Q: What does DFT-r2SCAN give for Pd3Ga2 intermetallic (I4/mmm, no. 139)?
A: The mean Bader charge (Pd) is -0.43 e and the mean Bader charge (Ga) is 0.65 e.

Q: What does DFT-r2SCAN give for LaMg3Ir (P21/m)?
A: The shear modulus is 20.1 GPa, the Young's modulus is 53.4 GPa, the Poisson ratio is 0.33, the density is 5.75 g/cm³, the hydrostatic bulk modulus is 51.4 GPa and the universal anisotropy index is 2.2.